Calculated properties

Q: What does PBE give for trigonal Ta2VC3 (P-3m1) (-2.4% strain applied along the [0001] axis)?
A: The density of states within about 0.2 eV of the Fermi energy is 0.413 states/eV per atom, the total energy per atom referenced to zero strain is 8.388 meV/atom and the uniaxial stress σ (positive in tension) is -10.41 GPa.

Q: What does revPBE give for B2 RuTi (Pm-3m)?
A: The density of states within about 0.2 eV of the Fermi energy is 0.255 states/eV per atom and the average vF is 7.062 10⁵ m/s.

Task: estimate the LDA (VWN) result for an atomically thin sheet of FeBr2 (+1% in-plane biaxial strain).
Answer: density of states within about 0.2 eV of the Fermi energy 0.987 states/eV per atom, spin polarization near EF -100 % and maximum local spin moment 3.436 μB

Task: estimate the PBE result for rhombohedral Ti4FeIr2Ni (R-3m).
Answer: density of states within about 0.2 eV of the Fermi energy 0.794 states/eV per atom, spin polarization near EF 17.57 % and maximum local spin moment 1.321 μB

Q: What does revTPSS give for MnFe (Pm-3m)?
A: The density of states within about 0.2 eV of the Fermi energy is 1.094 states/eV per atom, the average vF is 3.174 10⁵ m/s, the spin polarization near EF is 51.84 % and the maximum local spin moment is 1.557 μB.

Task: estimate the rSCAN result for tetragonal Li4RhH4 (I4/m).
Answer: density of states within about 0.2 eV of the Fermi energy 0.126 states/eV per atom

Task: estimate the PBE result for Mo3Ni (Pm-3m).
Answer: density of states within about 0.2 eV of the Fermi energy 0.811 states/eV per atom and average vF 5.382 10⁵ m/s

Task: estimate the TPSS result for trigonal Mo4Cr2CN (P-3m1) (remark: doubtful).
Answer: density of states within about 0.2 eV of the Fermi energy 0.748 states/eV per atom